Task: estimate the HSE06-D3//r²SCAN+rVV10 result for SiH2I2 adsorbed on amorphous SiO2 with 4.1 Si-CH3 per nm² (coverage 0.69 per nm², intact) (remark: not checked against measurements; one small patch, and a learned potential made the glass).
Answer: adsorption energy (negative if bound) -0.75 eV